Simulation summary

compound & space group & system & theory & remark & result \\
\hline
ordered AgAlS$_{0.5}$Se$_{1.5}$ & C2 & - & BEEF-vdW & doubtful: it includes the strain energy of another functional's geometry & formation energy -0.66 eV/atom \\
Cs$_2$CaCd$_2$S$_4$ & C2/m & neutral vacant S site ($\mathrm{Va_{S}}$) (3-fold site), vs. pure elements, 36 atoms/cell & PET-OMat-S+D3(BJ) (machine-learned potential) & - & formation energy 2.52 eV \\
Ga$_2$Se$_5$ & C2/m & - & HSE06+D3 & - & calculated smallest direct gap 2.353 eV \\
BiAsTe$_3$ & P2$_1$/m & - & SevenNet-l3i5 (machine-learned potential) & - & shear modulus (Hill average) 6.10 GPa; Young's modulus (Hill average) 16.50 GPa; Poisson's ratio (Hill average) 0.352; longitudinal speed of sound in a polycrystal 2.064 km/s; transverse speed of sound in a polycrystal 0.987 km/s; elastic Debye temperature 100.7 K \\
Zr8N2O3 & C2/m & (110) surface, 11.0 Å film & MACE-MPA-0 (machine-learned potential) & - & surface energy 1.66 J/m2 \\
La3Se4 & I-43d & Ba substituting for La, 1 in 12 & HSE & - & density of states within about 0.4 eV of the Fermi level 0.506 states/eV per atom \\
IrCuB(100) & Fdd2 & 8.6 Å thick & r2SCAN+SOC & - & density of states within about 0.2 eV of the Fermi level 0.343 states/eV per atom \\
ScIn$_2$Ga$_3$N$_6$ & P3m1 & N-site Ge ($\mathrm{Ge_{N}}$) (next to 3 Ga and 1 Sc), 1-in-24 replacement & EV93 & doubtful & net spin moment of the cell 0.009 μB; largest spin moment on one atom 0.001 μB \\